Simulation summary

MoF6 adsorbed on bare bixbyite Y2O3(111), coverage 0.52 per nm², intact
functional: rev-vdW-DF2//r²SCAN+rVV10
remark: not checked against measurements; at best metastable, as a reacted form is lower in r2SCAN+rVV10
adsorption energy (negative if bound): -2.84 eV

adsorbate-free RuAl(110), ordered monolayer of the phosphonic acid C8H19O3P (R-PO(OH)2 → RPO3* + H2, R = octyl), areal density 3.19 nm⁻², 2-molecule supercell
functional: rev-vdW-DF2
remark: not checked against measurements; r2SCAN+rVV10's magnetism here may be an artefact
work function of the uncoated surface: 4.96 eV

amorphous HfO$_{2}$ surface at a coverage of 6.7 F atoms per nm², N atom (bonded to 3 H, and to Hf of the surface; donating an H bond to F) of intact adsorbed NH3, θ = 0.84 nm⁻²
functional: HSE06 ΔSCF on r²SCAN+rVV10 geometries
remark: its lab check passed, but had no case like this; one small patch, and a learned potential made the glass; the surface is metastable, as it has a lower form; a bond of the surface opens
core-level N 1s binding energy (from the vacuum level of the adsorbate-free surface, calibrated to one measured line): 406.46 eV

H-covered Si(001)-2×1, neutral In atom on Si's site, 2.36 nm² cell
functional: r²SCAN+rVV10
remark: its k-points omit Γ, so the gap may be too wide
highest occupied level of the slab (with In in the third atomic layer (between the dimer rows), relative to vacuum): -5.06 eV
lowest unoccupied level of the slab (with In in the third atomic layer (between the dimer rows), relative to vacuum): -4.89 eV
highest occupied level of the slab (with In in the third atomic layer (under a dimer row), relative to vacuum): -5.09 eV
lowest unoccupied level of the slab (with In in the third atomic layer (under a dimer row), relative to vacuum): -4.88 eV

moly disilicide (MoSi$_{2}$) in No. 139, (001) cleavage through a layer of substitutional As on Si sites, C11b-type structure, As coverage 2.44 nm⁻² (1 per 4 in-plane primitive cells), neutral supercell, cut across a 1.33 Å interplanar gap, both faces Si-terminated
functional: RPBE on rescaled r²SCAN geometries
remark: not checked against measurements
change in the rigid work of separation per As atom (from the pure crystal's): -1.54 eV
peak traction (in rigid separation, estimated at r2SCAN's peak opening): 29.4 GPa
relative change in the peak traction (from the pure crystal's, estimated at r2SCAN's peak opening): -8.6 %

polar o-HfO$_{2}$ with 6.25% of the cations replaced by In and 1.56% of the O sites left vacant as compensation, on a (001) polar-phase template at +2% epitaxial strain, in its own energetically favored orientation, one Hf$_{30}$In$_{2}$O$_{63}$ quasirandom configuration
functional: HSE06 on r²SCAN+rVV10 geometries
remark: not checked against measurements
calculated band gap (counting any defect levels): 5.1 eV

SiH$_{3}$CH$_{3}$(a) → SiH$_{2}$CH$_{3}$(a) + H(a) on Si-terminated NbSi$_{2}$(10-12) predosed to a coverage of 5.2 I atoms/nm², slab cell with a surface area of 1.53 nm²
functional: rev-vdW-DF2
remark: this method missed its lab check on clean surfaces' barriers; the surface itself rearranges; the layer rearranges into a higher form than its reference, and a lower one may exist; any barrier to entering the layer is left out
energy of the transition state relative to the gas-phase reactant: -0.34 eV

interstitial H near the interface of pseudomorphic Si on Si0.75Ge0.25(001), 6.8 Å into the Si from interface 1, bonded to 2 Si at charge +1, bonded to 1 Si at charge -1
functional: HSE06
remark: one site in one model; a metastable level; this method missed its lab check; includes rebonding
vertical level above valence band of Si0.75Ge0.25 (charge -1 to 0): 0.11 eV
relaxation energy after the vertical transition (charge -1 to 0): 0.35 eV
mass-weighted displacement ΔQ between the charge states (0/-1): 5.7 amu^½ Å

hydrolytic cleavage of the germanium–silicon bond of the SiGe model compound Ge(SiH$_{3}$)(OH)$_{2}$-SiH$_{3}$ by H2O in an aqueous medium, no-adduct direct mechanism, +1 explicit H2O, neat water
functional: ωB97M-V/C-PCM//B3LYP-D4
remark: this method missed its lab check
Gibbs energy of the reactant complex relative to the separated reactants (25 °C): 11.8 kJ/mol
Gibbs energy of the transition state relative to the separated reactants (Ge-O forms, Ge-Si breaks and H transfer, 25 °C): 167.6 kJ/mol
Gibbs energy of the product complex relative to the separated reactants (25 °C): -7.0 kJ/mol

the gas-phase ligand exchange Mo((CH3)3CN)2(N(CH3)2)2 + AlH3 → MoH((CH3)3CN)2(N(CH3)2) + AlH2(N(CH3)2)
functional: ωB97M-V//ωB97X-D3(BJ)
remark: not checked against measurements
reaction enthalpy at 298 K: -50.3 kJ/mol
Gibbs energy of reaction at 100 °C and 1 bar: -56.3 kJ/mol
Gibbs energy of reaction at 200 °C and 1 bar: -59.1 kJ/mol
Gibbs energy of reaction at 300 °C and 1 bar: -62.0 kJ/mol
Gibbs energy of reaction at 400 °C and 1 bar: -65.1 kJ/mol

the reaction SiIOCH(CH3)2* → SiOCH(CH3)2* + I* on Si/Ti-terminated C54-TiSi2(131) (axes a < b < c)
functional: rev-vdW-DF2
remark: not checked against measurements
reaction energy (each species adsorbed separately): -0.37 eV

trinickel silicide (Ni$_{3}$Si) in No. 221, one Cl atom captured by the Si monovacancy
functional: RPBE on rescaled r²SCAN geometries
remark: not checked against measurements; the small cell strains the interstitial, raising its energy
log10 of the vacancies per host atom needed to trap half of the Cl (100 °C): -67.4
log10 of the vacancies per host atom needed to trap half of the Cl (400 °C): -37.4
log10 of the vacancies per host atom needed to trap half of the Cl (800 °C): -23.5

interstitial nitrogen in the Σ5 (210)[001] symmetrical tilt grain boundary of face-centred cubic Cu, 1 N atom per 0.14 nm² of GB, loaded normal to the GB at 0 K, lateral dimensions fixed, 30-site bicrystal, minimum width 3.6 Å, GB spacing 12 Å, strain relative to the clean bicrystal length, tension positive
functional: RPBE
normal stress (at 0% strain): -5.5 GPa
normal stress (at 3% strain): -0.2 GPa
normal stress (at 6% strain): 4.1 GPa
normal stress (at 9% strain): 6.6 GPa

the aqueous cleavage of the Si-N bond of SiF2-NH in the ring SiF2NH(SiH2NH)3 (a cluster model of silicon nitride) by water (helped by H3PO4), 3 further explicit waters, etchant at 1 mol/L, associative path
functional: PBE0-D3(BJ)/SMD//B3LYP-D4
remark: this method missed its lab check; in ωB97M-V/SMD it lies below a neighboring minimum, so is no barrier from that side
Gibbs energy of the fifth transition state relative to the separated reactants (2 H transfers, 25 °C): -17.8 kJ/mol
Gibbs energy of the sixth transition state relative to the separated reactants (3 H transfers, 25 °C): 15.6 kJ/mol

reconstructed, initially bare β-Ga$_{2}$O$_{3}$(010) surface with 10.2 HCl/nm² adsorbed, removal of one surface atom as H2O(g), 1.37 nm² slab cell
functional: RPBE//r²SCAN+rVV10
remark: not checked against measurements; a rebuilt layer, which a real surface needn't reach; an upper bound
removal energy (at the easiest site found, with any ligands taken from the surface): 0.66 eV

the second intermediate in the aqueous cleavage of the Si-H bond of Si(SiH3)F2-H (a cluster model of silicon) by HF2⁻ with NH4⁺, 3 further explicit waters, etchant at 1 mol/L, its parts already together, associative path; at this point: adduct
functional: ωB97M-V/SMD//B3LYP-D4
Si-H Wiberg bond order (bond to the leaving group): 0.78
intrinsic atomic orbital charge on the central Si: 1.39 e
intrinsic atomic orbital charge on the leaving H: -0.29 e

beta-trisilicon tetranitride, Se at the N position, charge +2, spin 1/2, on the N site with 3 Si at a mean 1.73 Å, about C3h symmetry, nucleus: Si with 4 N at 1.72 to 1.74 Å, 4.4 Å from the atom with the most spin, mean of 6 alike
functional: DD-PBE0 on HSE06 geometries
net spin on the atom (in its Voronoi cell): 0.000 electrons

addition MoO$_{2}$Cl$_{2}$(g) + N$_{2}$H$_{4}$(g) → MoO(NH$_{2}$NH)(OH)Cl$_{2}$(g)
functional: r²SCAN-D4//ωB97X-D3(BJ)
remark: not checked against measurements
reaction enthalpy at 298 K: -48.1 kJ/mol

Cl/Al(111) at a coverage of 14.5 atoms/nm², recoil ejection of AlCl from the surface, kick along the outward normal to the group fragment of 1 Al and 1 Cl as a whole with ligands that it shared with its neighbours, which has 8 Al-Al and 1 Cl-Al bonds to the surface and whose Al lies 5.68 Å below the highest atom, 0.83 nm² cell at 0 K
functional: RPBE on r²SCAN geometries
remark: the same calculation in r2SCAN missed its lab check on differences between elements' cohesive energies
frozen-atom removal energy (to take neutral fragment of 1 Al and 1 Cl far away with every atom frozen): 3.76 eV

gallium zinc oxide (amorphous, 1 Ga per 5 Zn), Zn atom (bonded to 4 O; 3.46 Å from the defect) at an O vacancy holding one H (charge -1; as H on metal; the missing O was bonded to 2 Ga and 1 Zn; nearest metals Ga at 1.4 Å, Ga at 1.6 Å, Zn at 1.7 Å, Zn at 3.2 Å and Zn at 3.3 Å)
functional: r2SCAN
remark: such values missed their lab check; a learned potential made the glass; it may ionize in a larger cell; metals trap two of the electrons, and in HSE06 such forms are almost never as stable as charge +1
quadrupole coupling C_Q of ⁶⁷Zn: 19.1 MHz
field-gradient asymmetry η: 0.31

GaN (P63mc) with Y on 6.25% of the Ga sites (2.7×10²¹ cm⁻³), periodic array of neutral dopants, at the undoped r2SCAN lattice, no spin-orbit coupling
functional: r2SCAN
remark: not checked against measurements
shift of the valence band edge on doping (aligned at the host's cores): -0.085 eV
spectral weight kept by the valence band edge: 93 %
share of the valence band edge on Y: 1.7 %
shift of the conduction band edge on doping (aligned at the host's cores): 0.065 eV
spectral weight kept by the conduction band edge: 93 %
share of the conduction band edge on Y: 2.5 %

near-interfacial V_Si center in an Al$_{2}$O$_{3}$-on-Si(001) stack, Si side of interface 1 (upper Si(001) face adjoining Al$_{2}$O$_{3}$), depth 4.6 Å, site with 4 Si neighbors
functional: TASK
remark: one site in one model; a metastable level in HSE06; the defect moves or rebonds away from this site; a nearby site is lower; a lower state of another sort isn't counted; includes a wider rearrangement of the stack; not converged with the cell's size; the same calculation in HSE06 missed its lab check
transition level above valence band of Si (-1/-2): 0.75 eV

amorphous In-Ga-Zn oxide (In:Ga:Zn = 2:3:1), O atom (bonded to 2 In, 1 Ga and 1 Zn at 2.02 to 2.37 Å), defect-free, quenched sample 6
functional: LAK on r²SCAN geometries
remark: such values missed their lab check; a learned potential made the glass
quadrupole coupling C_Q of ¹⁷O: -0.50 MHz

carbon ingress at the stepped (10-15) face of ruthenium, 1.0 C/nm², most stable site at depth ≤ 2.15 Å → most stable site at 2.15–4.3 Å depth
functional: r²SCAN+rVV10 on rescaled rev-vdW-DF2 geometries
remark: not checked against measurements; not the effective barrier, as the route passes a lower minimum that would trap the atom
energy of the saddle point relative to the starting site (without zero-point energy): 2.46 eV